monoclinic Sc6As2PSb2Bi (C2/m) by SCAN (remark: doubtful: it includes the strain energy of another functional's geometry) → energy of mixing from Sc6As3Sb2Bi and Sc6P3Sb2Bi in the C2/m structure 0.965 meV/atom